DFT results

crystal & space group & case & method & remark & result \\
\hline
HfTi3 & Imm2 & - & PBE & - & density of states within about 0.2 eV of the Fermi level 1.033 states/eV per atom; mean Fermi velocity 2.695 10⁵ m/s \\
Co$_3$Ge$_2$ & P$\bar{6}$m2, #187 & (11$\bar{2}$0) surface, 7.9 Å film & PBE & - & density of states within about 0.2 eV of the Fermi level 1.070 states/eV per atom; spin polarisation near the Fermi level -42.46 %; largest spin moment on one atom 1.112 μB \\
CoCuSi$_4$ & R$\bar{3}$m, #166 & - & r2SCAN & - & density of states within about 0.2 eV of the Fermi level 0.255 states/eV per atom \\
B1 titanium(IV) carbide & - & (110) surface, 6.1 Å film & PBE & - & density of states within about 0.2 eV of the Fermi level 0.237 states/eV per atom \\
Cs$_2$ZrPAs & Immm, #71 & (010) surface, 10.7 Å film & PBE & - & density of states within about 0.2 eV of the Fermi level 0.900 states/eV per atom \\
copper germanium telluride & Imm2, #44 & (100) surface, 6.4 Å film & r2SCAN & - & density of states within about 0.2 eV of the Fermi level 0.740 states/eV per atom \\
MnVO$_4$ & Cmmm, #65 & - & PBEsol & - & density of states within about 0.2 eV of the Fermi level 0.481 states/eV per atom; spin polarisation near the Fermi level -27.64 %; largest spin moment on one atom 2.265 μB \\
CoAl & - & (100) film, about 8 Å thick (on the ordered crystal's own axes) & PBE & - & density of states within about 0.2 eV of the Fermi level 0.996 states/eV per atom; spin polarisation near the Fermi level -33.92 %; largest spin moment on one atom 1.122 μB \\
Ti$_2$IrCo$_2$Al & Amm2, #38 & (010) surface, 3.8 Å film & PBE & - & density of states within about 0.2 eV of the Fermi level 0.707 states/eV per atom \\
Ni2TlSe2 & I4/mmm & (101) surface, 3.7 Å film & PBEsol & - & density of states within about 0.2 eV of the Fermi level 0.777 states/eV per atom \\
rutile MoO2 & P42/mnm & - & LDA & - & density of states within about 0.2 eV of the Fermi level 1.143 states/eV per atom; largest spin moment on one atom 0.002 μB \\
RhCo & R-3m & (10-10) surface, 4.6 Å film & PBE & - & density of states within about 0.2 eV of the Fermi level 1.445 states/eV per atom; spin polarisation near the Fermi level -33.98 %; largest spin moment on one atom 2.079 μB \\
PtPdGe2 & Pmc21 & (010) surface, 18.4 Å film & PBEsol & - & density of states within about 0.2 eV of the Fermi level 0.406 states/eV per atom \\
hcp aluminium & P6$_3$/mmc, #194 & (10$\bar{1}$0) surface, 12.3 Å film & revPBE+D3(BJ) & doubtful & density of states within about 0.2 eV of the Fermi level 0.434 states/eV per atom \\
Cu2NiSn & P21/m & (010) surface, 4.3 Å film & r2SCAN & - & density of states within about 0.2 eV of the Fermi level 0.602 states/eV per atom \\
SnPbGe$_2$ & Pmn2$_1$, #31 & (100) surface, 8.8 Å film & LDA & doubtful & density of states within about 0.2 eV of the Fermi level 0.136 states/eV per atom \\